Simulation summary

Within revPBE, a two-dimensional (2D) nanosheet of S2Se2SnTi is found to have a near-Fermi-level density of states (DOS, window half-width ≈ 0.4 eV) of 0.251 states/eV per atom.
Within DFT (LDA), a neutral tellurium-on-antimony antisite defect (Te_{Sb}) (site 2 of 2) in Ga2GeSb2Te7 (P3m1) (supercell of 36 atoms) is found to have a near-Fermi-level density of states (DOS, window half-width ≈ 0.4 eV) of 0.368 states/eV per atom.
C3Ge2Si5 (Imm2) was studied in DFT-PBEsol, where its near-Fermi-level density of states (DOS, window half-width ≈ 0.4 eV) equals 0.157 states/eV per atom.
A neutral Al vacancy (site 2 of 3) in Au4Al5Ga3 (P-43m) (24-atom cell) was studied in DFT-PBE, where its near-Fermi-level density of states (DOS, window half-width ≈ 0.4 eV) equals 0.346 states/eV per atom.
A neutral vanadium vacancy defect (Va_{V}) (site 3 of 3) in N2TaV (P3) (supercell of 36 atoms) was studied in DFT (LDA), where its near-Fermi-level density of states (DOS, window half-width ≈ 0.4 eV) equals 0.267 states/eV per atom.
A neutral Al vacancy in RuAl (R-3m) (under +1% of biaxial strain in the (111) plane, 32-atom cell) was studied in revPBE, where its near-Fermi-level density of states (DOS, window half-width ≈ 0.4 eV) equals 0.858 states/eV per atom.
Within DFT-PBE, NbS2Se2Sn (P2/m) is found to have a near-Fermi-level density of states (DOS, window half-width ≈ 0.4 eV) of 0.383 states/eV per atom.
Substitutional arsenic on the silicon site (As_{Si}) (10-fold site) in PdRuSi4 (R-3m) (6.25% As doping) was studied in DFT-PBE, where its near-Fermi-level density of states (DOS, window half-width ≈ 0.4 eV) equals 0.324 states/eV per atom.
MoN2Ta (P-3m1) was studied in DFT-PBE, where its near-Fermi-level density of states (DOS, window half-width ≈ 0.4 eV) equals 0.423 states/eV per atom.
Within DFT-r2SCAN, substitutional bismuth on the selenium site (Bi_{Se}) (next to 3 Ta) in Se4TaW (P-6m2) (25% Bi doping) is found to have a near-Fermi-level density of states (DOS, window half-width ≈ 0.4 eV) of 0.209 states/eV per atom.
AgSe2Sn (R-3m) was studied in DFT-r2SCAN, where its near-Fermi-level density of states (DOS, window half-width ≈ 0.4 eV) equals 0.246 states/eV per atom.
Within DFT-PBE, Al substituting for Si (site 6 of 6) in Si6CGe5 (P3m1) (1 in 18) is found to have a near-Fermi-level density of states (DOS, window half-width ≈ 0.4 eV) of 0.112 states/eV per atom.
Within DFT-PBEsol, Hf6AlSiC4 (P-6m2) is found to have a near-Fermi-level density of states (DOS, window half-width ≈ 0.4 eV) of 0.256 states/eV per atom.
Substitutional tungsten on the zirconium site (W_{Zr}) (site 2 of 2) in ordered Hf0.25Zr0.5Ti0.25N (P2/m) (biaxial strain: +1.2%, strain plane: (001) ({0001} in the hexagonal basis), W doping level: 25%) was studied in DFT (LDA), where its near-Fermi-level density of states (DOS, window half-width ≈ 0.4 eV) equals 0.385 states/eV per atom.
Within rVV10, ReS3TeW (P21/m) is found to have a near-Fermi-level density of states (DOS, window half-width ≈ 0.4 eV) of 0.407 states/eV per atom.
Substitutional strontium on the barium site (Sr_{Ba}) in 2H-BaCoO3 (16.7% Sr doping) was studied in DFT-PBEsol, where its near-Fermi-level density of states (DOS, window half-width ≈ 0.4 eV) equals 0.444 states/eV per atom, its spin polarization near the Fermi level equals -72.05 %, its net spin magnetisation per cell equals 6.001 μB and its highest spin moment of any atom equals 0.774 μB.
Within r2SCAN+rVV10, a neutral Al vacancy (site 2 of 3) in MgAl2 (Cmmm) (36-atom cell) is found to have a near-Fermi-level density of states (DOS, window half-width ≈ 0.4 eV) of 0.388 states/eV per atom.
A neutral carbon vacancy defect (Vac_{C}) (site 3 of 6) in C3NbTaTi (Pm) (supercell of 24 atoms) was studied in DFT-PBEsol, where its near-Fermi-level density of states (DOS, window half-width ≈ 0.4 eV) equals 0.335 states/eV per atom.
Ti4CN3 (R-3m) was studied in DFT-PBEsol, where its near-Fermi-level density of states (DOS, window half-width ≈ 0.4 eV) equals 0.371 states/eV per atom.
Within DFT-PBEsol, a neutral La vacancy (15-fold site) in La5Sn3 (P63/mcm) (32-atom cell) is found to have a near-Fermi-level density of states (DOS, window half-width ≈ 0.4 eV) of 1.062 states/eV per atom.
Ba4As3 (I-43d) was studied in PBE+D3(BJ), where its near-Fermi-level density of states (DOS, window half-width ≈ 0.4 eV) equals 0.650 states/eV per atom.
Nb substituting for W (site 2 of 2) in W3HfS8 (P-6m2) (1 in 9) was studied in GFN1-xTB (tight binding), where its near-Fermi-level density of states (DOS, window half-width ≈ 0.4 eV) equals 0.346 states/eV per atom.
Substitutional zinc on the palladium site (Zn_{Pd}) in GeIrPd (P4/nmm) (1 out of 8) was studied in DFT-PBE, where its near-Fermi-level density of states (DOS, window half-width ≈ 0.4 eV) equals 0.539 states/eV per atom.
Within DFT-PBEsol, As substituting for Sb in rhombohedral Sb (R-3m) (1 in 32) (remark: doubtful) is found to have a near-Fermi-level density of states (DOS, window half-width ≈ 0.4 eV) of 0.170 states/eV per atom.